{"formula": "Na2CsP", "sg": "R-3m", "xc": "DFT-LDA", "remark": "doubtful: it includes the strain energy of another functional's geometry", "E_form [eV per atom]": -0.30}
{"formula": "Ba3ScPt4", "sg": "P4/mmm", "xc": "r2SCAN meta-GGA", "E_form [eV per atom]": -0.85}